With HSE06 hybrid DFT, we obtain for a substitutional Y dopant (Y_Ge) in diamond-cubic Ge (charge -1, Y relaxed off the site) (remark: from a small supercell, whose images affect the defect strongly; rough, as an atom is too loosely held to be harmonic) an Y–Ge stretching force constant for the 3 nearest Ge atoms among the neighbors of Y and of its initial site of 5.3 eV/Å² and an Y–Ge bond-stretching force constant (4th closest Ge atom among the neighbours of Y and of its original site) of 4.1 eV/Å².